Computed values

[hybrid DFT (HSE06)] monoclinic HfO2 (P21/c), C atom occupying an O lattice site (C_{O}), most favourable atomic arrangement for each defect charge (remark: not checked against measurements): lowest principal value of the elastic dipole tensor for q = -2, E_F = E_VBM (positive = expansive) = 5.5 eV, median eigenvalue of P_ij for q = -2 and E_F = E_v (positive = lattice expansion) = 6.8 eV, maximum eigenvalue of the elastic dipole tensor P_ij for q = -2 and E_F = E_VBM (positive = expansive) = 15.6 eV
[hybrid DFT (HSE06)] 4H-SiC, Al atom occupying a C lattice site (Al_{C}), most favourable atomic arrangement for each defect charge (remark: the same atoms are lower as another defect; not checked against measurements): lowest principal value of the elastic dipole tensor for q = -1, E_F = E_VBM (positive = expansive) = 26.7 eV, median eigenvalue of P_ij for q = -1 and E_F = E_v (positive = lattice expansion) = 26.7 eV, maximum eigenvalue of the elastic dipole tensor P_ij for q = -1 and E_F = E_VBM (positive = expansive) = 32.5 eV